Formula; Case; Method; Remark; Result
amorphous Al2O3 with 7.2 OH groups/nm²; "C atom (in C12H33N4Zr; bonded to 3 H and C; C-C 1.51 Å) of reacted Zr(NEtMe)4 (turned into C12H33N4Zr (with H from the slab, on O)), surface coverage 0.45 nm⁻²"; r²SCAN ΔSCF on r²SCAN+rVV10 geometries; "its lab check passed, but had no case like this; one small patch, and a learned potential made the glass; the surface is metastable, as it has a lower form; other products may be lower"; core-level C 1s binding energy (from the vacuum level of the adsorbate-free surface, calibrated to one measured line) 290.51 eV
bare Cu(111); "C atom (bonded to 2 H, O and C; one of 4 alike) of intact adsorbed Si(OEt)4, coverage 0.67 per nm²"; RPBE ΔSCF on r²SCAN+rVV10 geometries; its lab check passed, but had no case like this; core-level C 1s binding energy (from the Fermi level, calibrated to one measured line) 286.65 eV
bare (111)-oriented platinum surface; "C atom (in C11H10Co2O5; bonded to H, C and Co, and to Pt of the surface) of the adsorbed product of the step CCTBA → CO* + C11H10Co2O5* (CCTBA dissociates at its Co-C bond), surface coverage 0.94 nm⁻²"; RPBE ΔSCF on r²SCAN+rVV10 geometries; "its lab check passed, but had no case like this; the program warned about the relaxation's electronic state; the product may have lower forms"; core-level C 1s binding energy (from the Fermi level, calibrated to one measured line) 283.54 eV
clean AlN(10-10); "C atom (in C9H24HfN3; bonded to 3 H and C; one of 3 alike) of reacted Hf(NEtMe)4 (split into C9H24HfN3 (on Al and N) and C3H8N (on Al)), surface coverage 0.59 nm⁻²"; PBEsol ΔSCF on r²SCAN+rVV10 geometries; "its lab check passed, but had no case like this; other products may be lower"; core-level C 1s binding energy (from the vacuum level of the adsorbate-free surface, calibrated to one measured line) 290.11 eV
hydroxylated monoclinic HfO2(-111), with 2.3 terminal OH, 2.3 bridging OH and 2.3 H2O per nm²; "C atom (in C4H10AlO; bonded to 3 H and Al) of the adsorbed product of the step O-H* + AlMe2(OiPr) → O-AlMe(OiPr)* + CH4, coverage 0.76 per nm²"; PBEsol ΔSCF on r²SCAN+rVV10 geometries; "its lab check passed, but had no case like this; the product may have lower forms"; core-level C 1s binding energy (from the vacuum level of the adsorbate-free surface, calibrated to one measured line) 288.70 eV
GaN(0001), with OH on three in four of the top Ga atoms and H2O on the rest; "C atom (in C5HF6O2, which has no bond to the surface; bonded to 3 F and C; one of 2 alike) of reacted hexafluoroacetylacetone (enol) (split into C5HF6O2 (with no bond to the surface) and H (on O)), coverage 0.95 per nm²"; r²SCAN ΔSCF on r²SCAN+rVV10 geometries; "its lab check passed, but had no case like this; the slab has an unscreened polarization field; the surface is metastable, as it has a lower form; the slab's own field lowers the top's lines by roughly 0.2 eV against the substrate's; other products may be lower"; core-level C 1s binding energy (from the vacuum level of the adsorbate-free surface, calibrated to one measured line) 297.03 eV
bare rutile SnO2(110); "C atom (in C5HF6O2; bonded to 3 F and C; one of 2 alike) of reacted hexafluoroacetylacetone (enol) (split into C5HF6O2 (on Sn) and H (on O)), coverage 0.78 per nm²"; PBEsol ΔSCF on r²SCAN+rVV10 geometries; "its lab check passed, but had no case like this; other products may be lower"; core-level C 1s binding energy (from the vacuum level of the adsorbate-free surface, calibrated to one measured line) 297.64 eV
bare Mo(110); C atom (bonded to 2 C and Si, and to Mo of the surface) of intact adsorbed SiPh(OMe)3, coverage 0.65 per nm²; RPBE ΔSCF on r²SCAN+rVV10 geometries; its lab check passed, but had no case like this; core-level C 1s binding energy (from the Fermi level, calibrated to one measured line) 284.01 eV
Ru(0001) with 1 ML of H in fcc sites; "C atom (in C12H33HfN4, which has no bond to the surface; bonded to 3 H and C; one of 4 alike) of reacted Hf(NEtMe)4 (turned into C12H33HfN4 (with H from the slab, with no bond to the surface)), surface coverage 0.63 nm⁻²"; RPBE ΔSCF on r²SCAN+rVV10 geometries; "its lab check passed, but had no case like this; other products may be lower; the hole is probably overscreened in this small cell"; core-level C 1s binding energy (from the Fermi level, calibrated to one measured line) 285.50 eV
TMS-functionalized α-cristobalite SiO2(101) with 2.4 O-TMS and 2.4 OH per nm²; "C atom (in a molecule with no bond to the surface; bonded to 4 C; one of 2 alike) of intact adsorbed 2,2,6,6-tetramethyl-3,5-heptanedione (enol), surface coverage 0.61 nm⁻²"; r²SCAN ΔSCF on r²SCAN+rVV10 geometries; "its lab check passed, but had no case like this; one of several forms of this termination"; core-level C 1s binding energy (from the vacuum level of the adsorbate-free surface, calibrated to one measured line) 290.50 eV
bare Cu2O(111); "C atom (bonded to 3 H and N; one of 2 alike) of intact adsorbed SiMe3(NMe2), coverage 0.81 per nm²"; r²SCAN ΔSCF on r²SCAN+rVV10 geometries; "its lab check passed, but had no case like this; another termination may be more stable; the surface is metastable, as it has a lower form"; core-level C 1s binding energy (from the vacuum level of the adsorbate-free surface, calibrated to one measured line) 290.96 eV
clean p(2×2)-reconstructed Si0.5Ge0.5(100) surface with asymmetric dimers; "C atom (in CH3; bonded to 3 H, and to Si of the surface) of reacted GaMe3 (split into C2H6Ga (on Ge) and CH3 (on Si)), surface coverage 0.82 nm⁻²"; HSE06 ΔSCF on r²SCAN+rVV10 geometries; "its lab check passed, but had no case like this; one random arrangement of the alloy; other products may be lower"; core-level C 1s binding energy (from the vacuum level of the adsorbate-free surface, calibrated to one measured line) 288.78 eV
bare C54-TiSi2(001); C atom (bonded to 3 H and B) of intact adsorbed BMe3, coverage 0.64 per nm²; RPBE ΔSCF on r²SCAN+rVV10 geometries; "its lab check passed, but had no case like this; the thin slab distorts; the surface is metastable, as it has a lower form; a bond of the surface opens"; core-level C 1s binding energy (from the Fermi level, calibrated to one measured line) 284.06 eV
bare β-Si3N4 (0001) surface; "C atom (bonded to 3 H and N; C-N 1.49 Å; one of 6 alike) of intact adsorbed Ti(NMe2)4, surface coverage 0.67 nm⁻²"; r²SCAN ΔSCF on r²SCAN+rVV10 geometries; "its lab check passed, but had no case like this; the surface is metastable, as it has a lower form; at best metastable, as a reacted form is lower"; core-level C 1s binding energy (from the vacuum level of the adsorbate-free surface, calibrated to one measured line) 291.33 eV
bare W(110); "C atom (in CH3N; bonded to 3 H and N) of the adsorbed product of the step NMe2* → NMe* + CH3* (earlier: NMe2 is adsorbed alone), coverage 0.88 per nm²"; PBEsol ΔSCF on r²SCAN+rVV10 geometries; "its lab check passed, but had no case like this; the product may have lower forms"; core-level C 1s binding energy (from the Fermi level, calibrated to one measured line) 285.19 eV
bare In0.5Ga0.5As(110); C atom (bonded to O and 2 C, and to As of the surface) of intact adsorbed hexafluoroacetylacetone (enol), coverage 0.69 per nm²; HSE06 ΔSCF on r²SCAN+rVV10 geometries; "its lab check passed, but had no case like this; the alloy is an ordered stand-in"; core-level C 1s binding energy (from the vacuum level of the adsorbate-free surface, calibrated to one measured line) 291.66 eV